Calculated properties

crystal, symmetry, system, functional, defect formation energy [eV]
LiOH, -, "neutral missing O atom (v_O) in a sheet, 24-atom cell, from the pure elements", DFT-PBE, 4.08
CdSc2O4, Fd-3m, "neutral Sc on the Cd site (Sc_Cd), 28-atom cell, from the pure elements", DFT (r2SCAN), -3.41